First-principles data

formula & method & remark & result \\
\hline
P4/nmm BaHI(001) on P42/mnm TiO2(100) & r²SCAN+rVV10 & - & work of separation 0.42 J/m²; shortest distance across 3.03 Å; interface dipole -0.13 eV \\
Er/InAlAs$_{2}$ (001) & DFT-r2SCAN & - & interface energy -2.98 J/m² \\
orthorhombic Si$_{2}$CN$_{4}$ (100) on α-Al (111) & r²SCAN+rVV10 & this method missed its lab check & electronic permittivity of the film along the normal 2.89 \\
amorphous Ca0.9Hf0.1O1.1 on monolayer WS2 & dielectric-dependent PBE0 & a learned potential made the glass; this method failed its lab check & theoretical insulator gap 4.915 eV \\